distorted, bare (100) slab of cubic TaN, surface Ta atom (bonded to 5 N; 0.7 Å below the surface's top heavy atom; one of 16 alike) / r2SCAN ΔSCF on r2SCAN+rVV10 geometries (remark: its lab check passed, but had no case like this; the thin slab distorts; the surface is metastable, as it has a lower form; the slab is probably too thin, so it may be 0.4 eV off; its calibration, in a metal, may not carry over) / BE(Ta 4f7/2) relative to the Fermi edge with single-line experimental calibration: 23.85 eV
bare Ta(110), surface Ta atom (bonded to 10 Ta, and to O of the adsorbate; 0.1 Å above the adsorbate-free surface's top heavy atom; one of 2 alike) beside intact adsorbed MeOH, coverage 0.81 per nm² / r2SCAN ΔSCF on r2SCAN+rVV10 geometries (remark: at best metastable, as a reacted form is lower) / BE(Ta 4f7/2) relative to the Fermi edge with single-line experimental calibration: 22.08 eV / Ta 4f7/2 CLS relative to the substrate component: 0.52 eV / initial-state contribution to the Ta 4f7/2 core-level shift relative to the substrate peak: 0.65 eV / Ta 4f7/2 core-level shift from the substrate line (final-state part only): -0.13 eV